Computed values

amorphous In-Ga oxide (In:Ga = 1:2), O atom (bonded to 2 In and 2 Ga; 3.51 Å from the defect) at an O vacancy (charge +2; the missing O was bonded to 3 In and 1 Ga; nearest metals In at 2.3 Å, In at 2.3 Å, Ga at 2.5 Å, In at 2.9 Å and Ga at 3.6 Å)
functional: HSE06 on r²SCAN geometries
remark: such values missed their lab check; a learned potential made the glass; includes a lasting rearrangement of the glass
¹⁷O quadrupolar coupling constant C_Q: 4.94 MHz